First-principles data

| Compound | Case | Functional | Equilibrium length of the product's new Ge-F bond [Å] |
|---|---|---|---|
| Ge(111) with a single hydrogen atom chemisorbed on each first-layer germanium atom | etch step (*Ge)SiHF2 → *GeF + SiHF(g) (SiHF leaving), 1.25 nm² cell | r2SCAN+rVV10 | 1.77 |